We ran r2SCAN+rVV10 on a neutral O interstitial in hafnium titanate [P2₁, monoclinic] (24-atom supercell) and found that its computed widest gap near the Fermi level is 2.801 eV and its computed gap between filled and empty levels is 2.801 eV. Experimentally, HfTiO4 (orthorhombic, Pbcn) has an optical gap of 3.42 eV (film, as deposited, indirect allowed transition, XPS Hf:Ti 0.48:0.52, optical absorption).
We ran GGA-PBEsol on Ge₅SSe₂Te₂ [R3m, rhombohedral] and found that its formation energy is -0.18 eV/atom.
We ran GGA-PBE on a (010) film of NiCu₂ (≈7 Å thick, Cu → Au substitution at the outermost Cu sites) and found that its mean distance to the nearest neighbour is 2.483 Å, its height between the outermost atoms is 5.994 Å and its distance from a replaced site to the nearest atom of the rest of the film is 2.469 Å.
When a (001) film of CsI (about 8 Å thick, with K for the outermost Cs) is calculated with DFT-LDA, the electron affinity is 2.26 eV.